DFT results

* K2GeBr6 in Fm-3m, cubic: LAK (remark: doubtful: it includes the strain energy of another functional's geometry) energy relative to the P4/mnc phase 6.97 meV/atom